First-principles data

We ran optB88-vdW on the (010) surface of Ca-Pt-Au compound Ca2PtAu in P2_1/m, No. 11 (t_film = 8.8 Å) (remark: doubtful: it includes the strain energy of another functional's geometry) and found that its surface energy γ is 1.0 J m⁻².